Calculated properties

With N12, we obtain for a (010)-oriented surface of Ni2Pd4Ge2Si in Amm2 (film thickness 5.4 Å) a work function of 4.27 eV. Calculations on a (100)-oriented surface of Rh4WMg3 in I4/mmm (film thickness 8.7 Å) with GGA-PBEsol yield a work function of 4.41 eV. With HSE, we obtain for the (001) surface of Rh2Pt in I4/mmm (11.5 Å film) a work function of 5.30 eV. Calculations on a (110)-oriented surface of Ag2ScY3 in P4/mmm (film thickness 10.1 Å) with HSEsol yield a work function of 3.13 eV.